First-principles data

crystal; case; theory; remark; result
molybdenum impurity at the CSL Σ3 (111)[1-10] symmetric tilt boundary in face-centred cubic copper; substituting for Cu on the boundary plane, one solute atom per 0.66 nm²; r²SCAN; this method missed its lab check; segregation energy relative to a substitutional site in bulk Cu (negative = favorable segregation) 0.04 eV
Ti at the coincidence interface of Cu(111) with bcc Ta(110); one solute atom per 0.78 nm², matched at 14:10 surface cells, rotated by 10.2°, Ta strained by 3.1% and -2.7%; GGA-PBEsol; "not checked against measurements; an idealized interface, with no sites tried inside the Ta"; solute segregation energy to the lowest-energy site from a substitutional site in bulk Cu (negative if bound) -0.31 eV
F at the coincidence interface of Cu(111) with N-terminated TiN(111); substituting on the most open Cu site, one solute atom per 0.66 nm², matched at 4:3 surface cells, rotated by 30°, TiN strained by -2.4% and -2.4%; r²SCAN; "not checked against measurements; an idealized interface, with no sites tried inside the TiN"; segregation energy relative to a substitutional site in bulk Cu (negative = favorable segregation) 0.14 eV
Co at the Cu/β-Si3N4 coincidence phase boundary, (111) plane of Cu against (0001) plane of β-Si3N4; one solute atom per 0.50 nm², matched at 9:1 surface cells, rotated by 0°, Si3N4 strained by -0.3% and -0.3%; RPBE; "not checked against measurements; an idealized interface, with no sites tried inside the Si3N4"; solute segregation energy to the lowest-energy site from a substitutional site in bulk Cu (negative if bound) -0.36 eV